Calculated properties

hybrid DFT (HSE06) gives Ba2GaGeP (space group P21/m, No. 11) a calculated min. direct gap of 0.68 eV, a calculated density of 4.55 g/cm^3 and a decomposition energy ΔEd (compound minus competing phases) of 29 meV/atom. G0W0 from r²SCAN, with spin-orbit coupling where it matters, at 300 K predicts that Ba2TiO4 (space group P21/c, No. 14) has a conduction-band density of states mass from G₀W₀ of 0.54 m0. DFT (r2SCAN) predicts that CuRuO4 (space group P2/c) has a highest magnetic moment on any atom of 1.01 Bohr magnetons, a spontaneous magnetization of 0.19 T and a spin polarization ratio at the Fermi energy (absolute value) of 99 %. r²SCAN+rVV10 predicts that K2ZnTe2 (space group Ibam, No. 72) has a calculated density of 3.81 g/cm^3, a decomposition energy ΔEd (compound minus competing phases) of -51 meV/atom and a cohesive energy of the solid of 2.74 eV per atom.